DFT results

* monoclinic Cu2IO6 (space group P2): r²SCAN+rVV10 D_calc 6.18 g/cm^3, decomposition energy (negative if stable) 62 meV per atom, cohesive energy Ec 3.43 eV atom⁻¹, electronic DOS g(EF) 0.10 per eV per atom